Computed values

Q: What does BEEF-vdW give for orthorhombic AuCs2O4Pd(010) (Amm2) (13.0 Å film)?
A: The work function is 3.89 eV.

Q: What does PBEsol give for tetragonal CoNiPdPt(100) (I-4m2) (5.6 Å film)?
A: The work function is 5.12 eV.

Q: What does HISS give for orthorhombic Co5FeGa6(001) (Immm) (6.0 Å film) (remark: doubtful)?
A: The work function is 4.61 eV.

Task: estimate the LDA result for orthorhombic Ag4Cu(100) (Cmcm) (4.0 Å film).
Answer: work function 4.69 eV

Task: estimate the PBEsol result for a (100) film of YIn6 (about 10 Å thick, with Sn for the outermost In).
Answer: work function 4.27 eV

Task: estimate the HSE06 result for a (001) film of Ba4InO (about 9 Å thick (on the ordered crystal's own axes), with Pb for the outermost Ba).
Answer: work function 2.33 eV

Task: estimate the r²SCAN+D3(BJ) result for monoclinic Al3Ga2Mg2(100) (C2/m) (14.2 Å film).
Answer: work function 4.02 eV

Task: estimate the optB88-vdW result for rhombohedral Al4CuNi2(11-20) (R-3m) (6.1 Å film).
Answer: work function 4.57 eV